First-principles data

[r2SCAN] Zr3PdO in Cmcm: spectral width of the indefinite-permittivity range = 0.00 eV, average interband ε₂ between 800 and 2500 nm = 32